{"compound": "Ag2 Mn1 O6 Te1", "space_group": "P-31c", "method": "r²SCAN", "density [g cm⁻³]": 6.47, "formation energy ΔE_cp relative to the most competing phases [meV per atom]": -34, "cohesive energy [eV/atom]": 3.94}
{"compound": "Co1 Fe4 Pd2 Rh1", "space_group": "I4/mmm", "method": "r²SCAN", "density [g cm⁻³]": 9.38, "formation energy ΔE_cp relative to the most competing phases [meV per atom]": 108, "cohesive energy [eV/atom]": 4.71, "Fermi-level density of states [per eV per atom]": 0.80}